{"compound": "orthorhombic SiSn", "space_group": "Imm2", "system": "(001) biaxial strain, ε = +2.4%", "method": "GFN1-xTB (tight binding)", "strain-induced change in total energy [meV/atom]": 7.427, "average in-plane stress (σxx + σyy)/2 (tensile > 0) [GPa]": 1.820}
{"compound": "triclinic Hf₂ZrSnO₈", "space_group": "P1", "system": "+2.4% [001] uniaxial strain", "method": "vdW-DF-C09", "strain-induced change in total energy [meV/atom]": 4.641, "axial stress under uniaxial loading (tensile positive) [GPa]": 5.174}
{"compound": "BaSrTi2O6", "space_group": "Fm-3m", "system": "+3% biaxial strain in the (001) plane, other dimensions held", "method": "rigid-ion Morse (force field)", "strain-induced change in total energy [meV/atom]": 23.18, "average in-plane stress (σxx + σyy)/2 (tensile > 0) [GPa]": 9.151}
{"compound": "cubic Na₄H₃F", "space_group": "Pm3̄m", "system": "+0.5% [110] uniaxial strain", "method": "PET-OMat-S (machine-learned potential)", "strain-induced change in total energy [meV/atom]": 0.057, "axial stress under uniaxial loading (tensile positive) [GPa]": 0.263}
{"compound": "monoclinic WSi₃O₈", "space_group": "C2", "system": "-2% [001] uniaxial strain", "method": "PBEsol", "strain-induced change in total energy [meV/atom]": 1.698, "axial stress under uniaxial loading (tensile positive) [GPa]": -1.312}
{"compound": "rutile ruthenium dioxide", "system": "(001) biaxial strain, ε = +1.2%", "method": "PET-MAD-S 1.6 (machine-learned potential)", "strain-induced change in total energy [meV/atom]": 3.582, "average in-plane stress (σxx + σyy)/2 (tensile > 0) [GPa]": 4.493}
{"compound": "pre-perovskite lead titanate", "space_group": "I4/m", "system": "(001) biaxial strain, ε = +2.25%", "method": "PBEsol", "strain-induced change in total energy [meV/atom]": 3.100, "average in-plane stress (σxx + σyy)/2 (tensile > 0) [GPa]": 1.772}
{"compound": "trigonal In₅GaP₆", "space_group": "P3m1", "system": "-1.5% [0001] uniaxial strain", "method": "GFN1-xTB (tight binding)", "strain-induced change in total energy [meV/atom]": 1.789, "axial stress under uniaxial loading (tensile positive) [GPa]": -1.422}
{"compound": "YNbO4", "space_group": "P2/c", "system": "+1% biaxial strain in the (010) plane", "method": "SevenNet-l3i5 (machine-learned potential)", "strain-induced change in total energy [meV/atom]": 2.237, "average in-plane stress (σxx + σyy)/2 (tensile > 0) [GPa]": 2.783}
{"compound": "Mg4HfTiO8", "space_group": "P2221", "system": "+2.4% biaxial strain in the (001) plane, other dimensions held", "method": "PBEsol", "strain-induced change in total energy [meV/atom]": 11.99, "average in-plane stress (σxx + σyy)/2 (tensile > 0) [GPa]": 7.199}
{"compound": "rhombohedral CdHgSe₂", "space_group": "R3m", "system": "(0001) biaxial strain, ε∥ = -3%, ε⊥ = 0", "method": "PBE+D3(BJ)", "strain-induced change in total energy [meV/atom]": 20.36, "average in-plane stress (σxx + σyy)/2 (tensile > 0) [GPa]": -3.822}
{"compound": "zircon-type yttrium arsenate", "system": "+1.6% [100] uniaxial strain", "method": "PET-MAD-S 1.6+D3(BJ) (machine-learned potential)", "strain-induced change in total energy [meV/atom]": 2.224, "axial stress under uniaxial loading (tensile positive) [GPa]": 3.339}
{"compound": "anti-Ruddlesden-Popper Ca4Sb2O", "space_group": "I4/mmm", "system": "+1.6% biaxial strain in the (001) plane, other dimensions held", "method": "CHGNet 0.3.0 (machine-learned potential)", "strain-induced change in total energy [meV/atom]": 3.145, "average in-plane stress (σxx + σyy)/2 (tensile > 0) [GPa]": 1.395}
{"compound": "monoclinic CdSnO₃ (cadmium metastannate)", "space_group": "C2/m", "system": "(100) biaxial strain, ε = -2.4%", "method": "PBEsol", "strain-induced change in total energy [meV/atom]": 8.453, "average in-plane stress (σxx + σyy)/2 (tensile > 0) [GPa]": -4.024}
{"compound": "tetragonal NaLi₂F₃", "space_group": "I4/mmm", "system": "-2% [001] uniaxial strain", "method": "PBE", "strain-induced change in total energy [meV/atom]": 1.445, "axial stress under uniaxial loading (tensile positive) [GPa]": -1.970}
{"compound": "kesterite copper zinc germanium selenide", "system": "(100) biaxial strain, ε = -4.5%", "method": "LDA", "remark": "doubtful", "strain-induced change in total energy [meV/atom]": 25.08}
{"compound": "tetragonal WTiO₄", "space_group": "I4̄m2", "system": "(001) biaxial strain, ε∥ = +2%, ε⊥ = 0", "method": "PET-MAD-S 1.6 (machine-learned potential)", "strain-induced change in total energy [meV/atom]": 16.46, "average in-plane stress (σxx + σyy)/2 (tensile > 0) [GPa]": 11.20}
{"compound": "orthorhombic Cd₃ZnTe₂Se₂", "space_group": "Cmm2", "system": "+0.75% [010] uniaxial strain", "method": "Stillinger-Weber (force field)", "strain-induced change in total energy [meV/atom]": 0.341, "axial stress under uniaxial loading (tensile positive) [GPa]": 0.493}
{"compound": "Sc2GeSiO7", "space_group": "Cm", "system": "+0.8% biaxial strain in the (001) plane", "method": "LDA", "remark": "doubtful: it includes the strain energy of another functional's geometry", "strain-induced change in total energy [meV/atom]": 2.647}
{"compound": "TlI (thallium iodide)", "system": "ultrathin sheet, in-plane strain: +1.5%, biaxial", "method": "MACE-MPA-0 (machine-learned potential)", "strain-induced change in total energy [meV/atom]": 2.189, "average in-plane stress (tensile positive) [N/m]": 0.354}
{"compound": "B1 silver chloride", "system": "(110) biaxial strain, ε∥ = +3%, ε⊥ = 0", "method": "RPBE", "strain-induced change in total energy [meV/atom]": 8.397, "average in-plane stress (σxx + σyy)/2 (tensile > 0) [GPa]": 1.577}
{"compound": "GeSi3", "space_group": "P3m1", "system": "+1.2% biaxial strain in the (0001) plane", "method": "PBEsol", "strain-induced change in total energy [meV/atom]": 3.909, "average in-plane stress (σxx + σyy)/2 (tensile > 0) [GPa]": 2.472}
{"compound": "Pt10Tl2AsP", "space_group": "Pmmm", "system": "-2.4% uniaxial strain along [100], other dimensions held", "method": "PET-OMAD-S (machine-learned potential)", "strain-induced change in total energy [meV/atom]": 8.055, "axial stress under uniaxial loading (tensile positive) [GPa]": -6.809}
{"compound": "trigonal Cu₂AuIn₂", "space_group": "P3m1", "system": "(101̄0) biaxial strain, ε = +2%", "method": "PET-OMAD-S (machine-learned potential)", "strain-induced change in total energy [meV/atom]": 6.193, "average in-plane stress (σxx + σyy)/2 (tensile > 0) [GPa]": 2.791}